Simulation summary

[PBE+D3(BJ)] Ga4TeSe3 in P3m1, gallium-site aluminum (site 2 of 4), site fraction 1/16: a = 3.863 Å, c lattice constant = 16.05 Å, average distance from the impurity site to the 4 nearest atoms = 2.571 Å, per-atom volume change ΔV/V0 = 0.064 %
[DFT-PBE] GaAlNAs in Pmm2, nitrogen-site carbon, doped with 25% carbon: mean density of states in a window of roughly ±0.4 eV centred on EF = 0.180 states/eV per atom